At the DFT-HSE06 level, a neutral Ge-on-Pd antisite in Pt2PdGe (Fmmm) (32-atom cell) shows an electronic density of states near the Fermi level (within about 0.4 eV) of 0.302 states/eV per atom.
At the DFT-r2SCAN level, the Pb_Ir defect in Nb3Ir intermetallic (No. 223) (1/8 substitution) shows an electronic density of states near the Fermi level (within about 0.4 eV) of 0.777 states/eV per atom.
At the DFT-HSE06 level, the Zn_Ga defect in SrIn6Ga2 intermetallic (No. 123) (1/8 substitution) shows an electronic density of states near the Fermi level (within about 0.4 eV) of 0.387 states/eV per atom.
According to DFT (LDA), the V_Zr^0 defect (site 2 of 5) in hafnium zirconium niobium nitride HfZr5NbN7 (No. 160) (42-atom host supercell) has an electronic density of states near the Fermi level (within about 0.4 eV) of 0.307 states/eV per atom.
At the DFT-HSE06 level, the V_Si^0 defect (5-fold site) in zirconium palladium silicide ZrPd2Si2 (No. 36) (30-atom host supercell) shows an electronic density of states near the Fermi level (within about 0.4 eV) of 0.358 states/eV per atom.
According to DFT-r2SCAN, LaIrAl (P-62m) has an electronic density of states near the Fermi level (within about 0.4 eV) of 0.664 states/eV per atom.
According to MS-PBEl, Ta5Si3 (Fmmm) has an electronic density of states near the Fermi level (within about 0.4 eV) of 0.362 states/eV per atom.
According to DFT-PBEsol, the V_Sb^0 defect (site 1 of 3) in strontium calcium palladium antimonide Sr2CaPd3Sb4 (No. 115) (30-atom host supercell) has an electronic density of states near the Fermi level (within about 0.4 eV) of 0.441 states/eV per atom.